Computed values

formula, symmetry, method, result
Ba4LaS5, I4/m, r2SCAN+rVV10, nearest neighbours (La–S) 2.95 Å; nearest neighbours (Ba–S) 3.13 Å
Co2 Ge3 La3, "Cmcm, orthorhombic", r2SCAN meta-GGA, nearest neighbours (Co–Ge) 2.42 Å; nearest neighbours (La–Ge) 2.98 Å; nearest neighbours (La–Co) 3.10 Å
Ba1 Mg2 O7 Zr2, "I4/mmm, tetragonal", r2SCAN meta-GGA, nearest neighbours (Zr–O) 2.08 Å; nearest neighbours (Mg–O) 2.11 Å; nearest neighbours (Ba–O) 2.96 Å
Ga1 Mn1 Zr1, "Amm2, orthorhombic", r2SCAN meta-GGA, nearest neighbours (Mn–Ga) 2.54 Å; nearest neighbours (Mn–Mn) 2.56 Å; nearest neighbours (Zr–Mn) 2.96 Å
C7H7NO4S, P21/c, r2SCAN+rVV10, nearest neighbours (C–H) 1.08 Å; nearest neighbours (O–N) 1.22 Å; nearest neighbours (C–C) 1.39 Å; nearest neighbours (O–S) 1.45 Å
K2NaCdBr5, Cmc21, r2SCAN+rVV10, nearest neighbours (Cd–Br) 2.60 Å; nearest neighbours (Na–Br) 2.89 Å; nearest neighbours (K–Br) 3.15 Å
P1 S2 Sc6 Se3, "C2/m, monoclinic", r2SCAN meta-GGA, nearest neighbours (Sc–P) 2.53 Å; nearest neighbours (Sc–S) 2.61 Å; nearest neighbours (Sc–Se) 2.76 Å
orthorhombic neodymium cobaltite, "Pnma, orthorhombic", r2SCAN+U, nearest neighbours (Co–O) 1.92 Å; nearest neighbours (Nd–O) 2.35 Å
Rh2 Sc3 Sn1, "P4/mmm, tetragonal", r2SCAN meta-GGA, nearest neighbours (Sc–Rh) 2.76 Å; nearest neighbours (Sn–Sn) 3.17 Å
Li4Ni7O14, P-1, r2SCAN+U, nearest neighbours (Ni–O) 1.84 Å; nearest neighbours (Li–O) 2.05 Å
Zr3NiRh2Ga3, P-62m, r2SCAN meta-GGA, nearest neighbours (Ni–Ga) 2.48 Å; nearest neighbours (Rh–Ga) 2.69 Å; nearest neighbours (Zr–Rh) 2.76 Å
C2 Hf8 O1, "C2/m, monoclinic", r2SCAN meta-GGA, nearest neighbours (Hf–C) 2.17 Å; nearest neighbours (Hf–O) 2.21 Å